Simulation summary

crystal; space group; case; method; remark; result; experiment
Mg₆TeSe₅; P31m; -; MACE-MPA-0 (machine-learned potential); -; "polycrystalline transverse sound velocity 2.269 km s⁻¹; θD from elastic constants 249.0 K"; -
Cd2Hg2S3Se; P3m1; (11-20) surface, 6.4 Å film; GGA-PBE; -; calculated bandgap 1.57 eV; -
CrN; P-6m2; (11-20) surface, 7.9 Å film; GGA-PBE; doubtful; E_vac − EF 4.53 eV; -
HfSi₄C₅; I4̄; neutral Si on the C site (Si_{C}) (next to 1 Hf and 3 Si), 40-atom cell, from the pure elements; GGA-PBEsol; -; formation enthalpy 2.87 eV; -
ordered Hf₀.₂₅Ti₀.₅Zr₀.₂₅O₂; Amm2; -; GGA-PBEsol; -; "density 6.607 g/cc; avg. NN distance rNN 1.983 angstrom; unit-cell edge length a 3.477 angstrom; unit-cell parameter b 6.956 angstrom; c-axis length 10.26 angstrom; average distance from Hf to its 8 nearest neighbors 2.208 angstrom"; -
LaYAl₂O₆; R32; neutral Al vacancy defect (Vac_{Al}), 40-atom cell, from the pure elements; GGA-PBE; doubtful: it includes the strain energy of another functional's geometry; formation enthalpy 11.75 eV; -
Bi2Te3; R-3m; -; PBE+D3(BJ); doubtful: the gap is so narrow that the bands may be inverted; harmonic mean of the directional hole effective masses 0.062 m0; hole mass = 0.21 m_e (300 K)
ordered AlP₀.₆As₀.₄(112̄0) surface; R3m; 7.9 Å film; HSE06; -; valence band maximum below the vacuum level 6.06 eV; -
HfWO5; Pm; -; LDA; -; electronic density of states near the Fermi level (within about 0.4 eV) 0.069 states/eV per atom; -
ordered Ti₀.₅Zr₀.₅; Pmmn; -; GGA-PBE; -; "electronic density of states near the Fermi level (within about 0.2 eV) 1.122 states/eV per atom; average electron speed at the Fermi level 2.562 10⁵ m/s"; -
Ba₂TiSnO₆; Fm3̄m; neutral Sn vacancy defect (Vac_{Sn}), 40-atom cell; HSE06; -; "calculated maximum gap around the Fermi energy 3.197 eV; calculated energy gap between occupied and unoccupied states 0.000 eV; maximum spin magnetic moment on a single atom 0.438 μB"; -
Hf₂CN; R3̄m; O substitutional on N (O_{N}), 1 in 7; r²SCAN; -; "unit-cell edge length a 3.232 angstrom; c-axis length 15.91 angstrom; mean dopant-site bond length (CN = 6) 2.358 angstrom; per-atom volume change ΔV/V0 0.123 %"; -